With r2SCAN+rVV10, we obtain for monoclinic CsLiCeTe3 [No. 11] a quadrupole coupling size (Li) of 0.032 MHz and a highest NQR line (Li) of 0.018 MHz.
With r²SCAN, we obtain for YScTi2Ge2 [P4mm] a formation energy of -0.79 eV per atom.
Calculations on trigonal Ca3Pd4Bi2As2 [No. 164] with r²SCAN yield a unscreened plasma energy of free electrons of 3.21 eV, a least unscreened plasma energy over polarisations of 0.99 eV, a lowest plasmon of 12.92 eV, a sunlight absorbed by an opaque piece of 48 %, a daylight through a 10 nm film of 26 % and a width of hyperbolic range of 0.27 eV.
With HSE, we obtain for SrEuI4 [P2/m] a calculated band gap of 3.20 eV.